Computed values

F_S point defect in suspended monolayer 1T-HfS2; r2SCAN+rVV10 (remark: a shallow level, mostly set by the cell's size; depends on the cell's size; such values missed their lab check); (+1/0) donor level above the valence band: 1.42 eV; (+1/0) donor level below the conduction band: 0.20 eV; vacuum-aligned ε(+1/0): -5.29 eV
the reaction CH3CHCH2* → CH3CHCH* + H* on Si-terminated TaSi2(10-12); rev-vdW-DF2 (remark: not checked against measurements); reaction energy with each species adsorbed separately: -0.15 eV
gaseous Ru(Me-amd)(CO)⁺, cation of: carbonyl(N,N'-dimethylacetamidinato)ruthenium; ωB97M-V//ωB97X-D3(BJ); ground-state multiplicity: 3
gas-phase reaction [B(SiMe3)3]2 → 2 B(SiMe3)3; ωB97M-V//PBE0-D3(BJ) (remark: not checked against measurements; a species has a lower, rearranged form; the dimer is a loose pair); ΔH_diss at 298 K: 51.4 kJ mol⁻¹; reaction Gibbs energy, ΔrG, at T = 298 K and p = 1 bar: -19 kJ mol⁻¹; reaction Gibbs energy, ΔrG, at T = 500 K and p = 1 bar: -67 kJ mol⁻¹; reaction Gibbs energy, ΔrG, at T = 700 K and p = 1 bar: -114 kJ mol⁻¹